Calculated properties

compound, symmetry, theory, result
NaCaBiSe3, "Cc, No. 9", HSE06, calculated least direct gap 1.90 eV
Na4CaSb2, R-3m, r2SCAN+rVV10, density 3.17 g/cm³; energy above competing phases 37 meV/atom; cohesive energy 2.46 eV/atom